Simulation summary

r2SCAN gives the 24 Ga atoms in amorphous InGaZnO4 (a-InGaZnO4) (pristine, quenched model 3) (remark: such values missed their lab check; a learned potential made the glass) an all-site mean magnitude of C_Q (eQV_zz/h) for ⁷¹Ga of 16.3 MHz, an average absolute ⁷¹Ga NQCC (C_Q) across the 20 sites bonded to 4 O atoms of 16.5 MHz and an average absolute ⁷¹Ga NQCC (C_Q) across the 4 sites bonded to 5 O atoms of 15.7 MHz.